A 2D sheet of Hf₃SSe₅ (#8) (thickness of 2 layers) was studied in r²SCAN+D3(BJ), where its cleaving energy equals 0.35 J/m².
the Ti₂CSn MAX phase (112̄0) surface (#194) (7.9-Å-thick slab) was studied in DFT-PBE, where its surface energy σ equals 1.94 J/m².
Zn substituting for Fe in HFeO2 (Pmn21) (1 in 8) was studied in DFT-HSE06, where its M_tot per cell equals 8 μB and its max. atomic spin moment m_s equals 1.884 μB.
Within DFT-PBE, a neutral tantalum vacancy in WTaO₄ (#113) (vs. pure elements, 24 atoms/cell) is found to have a formation energy E_f of 2.68 eV.
Within DFT (LDA), a selenium dopant on a phosphorus site (site 3 of 3) in Ga₂PAs (#5) (1 of 9 replaced) (remark: doubtful: it includes the strain energy of another functional's geometry) is found to have a substitution energy E_sub of 0.50 eV.
rock-salt LaSb (Fm-3m) was studied in PBE+D3(BJ), where its density of states within about 0.4 eV of the Fermi energy equals 0.170 states/eV per atom.
A 2D sheet of TiSSe (#156) (thickness of 3 layers) was studied in DFT (LDA) (remark: doubtful), where its vacuum work function equals 5.81 eV.
Within DFT-r2SCAN, the TiMo₂ (010) surface (#69) (6.9-Å-thick slab) is found to have a density of states within about 0.2 eV of the Fermi energy of 1.289 states/eV per atom.
the TiNbB₂ (010) surface (#38) (6.5-Å-thick slab) was studied in DFT-r2SCAN, where its surface energy σ equals 3.72 J/m².
InGaAlAs₃ (#156) was studied in DFT-PBEsol, where its a equals 4.114 Å, its unit-cell parameter c equals 10.08 Å, its volumetric mass density equals 4.904 g/cm3, its ⟨d_NN⟩ equals 2.483 Å and its shortest interatomic contact equals 2.453 Å.
Within DFT-r2SCAN, a neutral monovacancy in beta-La (supercell of 36 atoms) (remark: doubtful: the cell, or its vacuum, may be too small for this result) is found to have an average outward displacement of the defect's nearest neighbors of 0.058 Å and a maximum host-atom displacement of 0.125 Å.
Within optB86b-vdW, the MnCo₃ (111) surface (#221) (3.9-Å-thick slab) (remark: doubtful) is found to have a vacuum work function of 5.37 eV.
Within rSCAN, a neutral ruthenium vacancy in MoRuN₂ (#194) (vs. pure elements, 32 atoms/cell) (remark: doubtful: it includes the strain energy of another functional's geometry) is found to have a formation energy E_f of -2.71 eV.
A neutral indium vacancy (site 1 of 4) in In₄AlP₅ (#8) (supercell of 30 atoms) was studied in DFT-PBEsol, where its M_tot per cell equals 1.032 μB and its max. atomic spin moment m_s equals 0.186 μB.
Within revPBE, the rutile VO₂ (001) surface (6.8-Å-thick slab) is found to have a density of states within about 0.2 eV of the Fermi energy of 0.678 states/eV per atom.
Within DFT (LDA), a neutral arsenic vacancy in cubic BAs (#216) (supercell of 32 atoms) is found to have a M_tot per cell of 0.912 μB and a max. atomic spin moment m_s of 0.082 μB.